According to PET-OMat-S (machine-learned potential), V_Ca× in CaMnIn₅ (space group P4/mmm) (28-atom cell, from the pure elements) has a formation energy of 1.77 eV. At the PBEsol level, P_Se (next to 1 Ba, 3 Sn and 2 Sr) in ordered Ba₀.₅Sr₀.₅SnSe₂ (space group P2/m) (1 in 16) shows a calculated widest gap near the Fermi level of 0.838 eV and a calculated gap between filled and empty levels of 0.000 eV.